Simulation summary

Calculations on the gas-phase ligand exchange TiH2F2 + BH3 → TiH3F + BH2F with collision-limit rate theory on r²SCAN-D4//ωB97X-D3(BJ) (remark: not checked against measurements; no saddle was found, and the real rate may be far lower; the pair may be trapped as a complex) yield a common logarithm of an upper bound on the second-order rate coefficient in cm³ molecule⁻¹ s⁻¹ at 100 °C in the infinite-pressure limit of -21.8, a common logarithm of an upper bound on the second-order rate coefficient in cm³ molecule⁻¹ s⁻¹ at 200 °C in the infinite-pressure limit of -19.0, a common logarithm of an upper bound on the second-order rate coefficient in cm³ molecule⁻¹ s⁻¹ at 300 °C in the infinite-pressure limit of -17.2 and a common logarithm of an upper bound on the second-order rate coefficient in cm³ molecule⁻¹ s⁻¹ at 400 °C in the infinite-pressure limit of -15.9. Calculations on the gas-phase formation of TaH4F and HF from TaH3F2 and H2 by protonolysis with collision-limit rate theory on CCSD(T)//ωB97X-D3(BJ) (remark: the same calculation in ωB97M-V missed its lab check on rates; no saddle was found, and the real rate may be far lower) yield a common logarithm of an upper bound on the second-order rate coefficient in cm³ molecule⁻¹ s⁻¹ at 100 °C in the infinite-pressure limit of -38.7, a common logarithm of an upper bound on the second-order rate coefficient in cm³ molecule⁻¹ s⁻¹ at 200 °C in the infinite-pressure limit of -32.0, a common logarithm of an upper bound on the second-order rate coefficient in cm³ molecule⁻¹ s⁻¹ at 300 °C in the infinite-pressure limit of -27.7 and a common logarithm of an upper bound on the second-order rate coefficient in cm³ molecule⁻¹ s⁻¹ at 400 °C in the infinite-pressure limit of -24.6. With collision-limit rate theory on PW6B95-D3(BJ)//ωB97X-D3(BJ), we obtain for the bimolecular gas-phase exchange Ti(C2H5)F3 + Zn(C2H5)2 → Ti(C2H5)2F2 + Zn(C2H5)F (remark: not checked against measurements; no saddle was found, and the real rate may be far lower) a common logarithm of an upper bound on the second-order rate coefficient in cm³ molecule⁻¹ s⁻¹ at 100 °C in the infinite-pressure limit of -21.9, a common logarithm of an upper bound on the second-order rate coefficient in cm³ molecule⁻¹ s⁻¹ at 200 °C in the infinite-pressure limit of -19.2, a common logarithm of an upper bound on the second-order rate coefficient in cm³ molecule⁻¹ s⁻¹ at 300 °C in the infinite-pressure limit of -17.5 and a common logarithm of an upper bound on the second-order rate coefficient in cm³ molecule⁻¹ s⁻¹ at 400 °C in the infinite-pressure limit of -16.3. With collision theory for hard spheres 5 Å across, we obtain for the gas-phase ligand exchange Nb(N(CH3)2)5 + AlH(CH3)2 → NbH(N(CH3)2)4 + Al(N(CH3)2)(CH3)2 (remark: not checked against measurements; no saddle was found, and the real rate may be far lower) a common logarithm of an upper bound on the second-order rate coefficient in cm³ molecule⁻¹ s⁻¹ at 100 °C in the infinite-pressure limit of -9.5, a common logarithm of an upper bound on the second-order rate coefficient in cm³ molecule⁻¹ s⁻¹ at 200 °C in the infinite-pressure limit of -9.4, a common logarithm of an upper bound on the second-order rate coefficient in cm³ molecule⁻¹ s⁻¹ at 300 °C in the infinite-pressure limit of -9.4 and a common logarithm of an upper bound on the second-order rate coefficient in cm³ molecule⁻¹ s⁻¹ at 400 °C in the infinite-pressure limit of -9.4.